DFT results

monoclinic Sr<sub>2</sub>Ni<sub>2</sub>ZrS<sub>5</sub> in C2/m
functional: r²SCAN
Ni–S nearest-neighbor distance: 2.24 angstrom
Zr–S nearest-neighbor distance: 2.61 angstrom
Sr–S nearest-neighbor distance: 2.95 angstrom

monoclinic Y<sub>2</sub>HfAu<sub>6</sub> in C2/m
functional: r²SCAN
shortest Au–Au distance: 2.91 angstrom
Hf–Au nearest-neighbor distance: 2.93 angstrom
Y–Au nearest-neighbor distance: 2.95 angstrom

tetragonal RbTlCl<sub>2</sub> in P4/mmm
functional: r2SCAN+rVV10
Rb–Cl nearest-neighbor distance: 3.32 angstrom
Tl–Cl nearest-neighbor distance: 3.32 angstrom

tetragonal MgZr<sub>9</sub>In<sub>2</sub> in P4/mmm
functional: r²SCAN
Zr–In nearest-neighbor distance: 3.15 angstrom
shortest Zr–Zr distance: 3.15 angstrom
Mg–Zr nearest-neighbor distance: 3.16 angstrom

C2H4N4O2S2 in P21/c
functional: r2SCAN+rVV10
H–N nearest-neighbor distance: 1.01 angstrom
C–N nearest-neighbor distance: 1.29 angstrom
O–S nearest-neighbor distance: 1.44 angstrom
C–S nearest-neighbor distance: 1.73 angstrom

tetragonal NiPdPtSn in P4/nmm
functional: r²SCAN
Ni–Pt nearest-neighbor distance: 2.61 angstrom
Ni–Sn nearest-neighbor distance: 2.68 angstrom
Pd–Sn nearest-neighbor distance: 2.80 angstrom

tetragonal Sr<sub>2</sub>IrN in I-42d
functional: r2SCAN+rVV10
Ir–N nearest-neighbor distance: 1.89 angstrom
Sr–N nearest-neighbor distance: 2.74 angstrom

rhombohedral Ni<sub>3</sub>InSnS<sub>2</sub> in R-3m
functional: r²SCAN
Ni–S nearest-neighbor distance: 2.17 angstrom
Ni–Sn nearest-neighbor distance: 2.70 angstrom
Ni–In nearest-neighbor distance: 2.72 angstrom

trigonal Li<sub>2</sub>TcF<sub>6</sub> in P-31m
functional: r²SCAN
Tc–F nearest-neighbor distance: 1.95 angstrom
Li–F nearest-neighbor distance: 2.00 angstrom

VGeSi in P3212
functional: r²SCAN
Ge–Si nearest-neighbor distance: 2.53 angstrom
V–Si nearest-neighbor distance: 2.54 angstrom

MnTiTaO6 in P42nm
functional: r2SCAN+U
Ti–O nearest-neighbor distance: 1.91 angstrom
Ta–O nearest-neighbor distance: 1.95 angstrom
Mn–O nearest-neighbor distance: 1.96 angstrom

monoclinic La<sub>8</sub>CoRh<sub>2</sub>Au in P2/m
functional: r²SCAN
La–Co nearest-neighbor distance: 2.68 angstrom
La–Rh nearest-neighbor distance: 2.83 angstrom
La–Au nearest-neighbor distance: 3.03 angstrom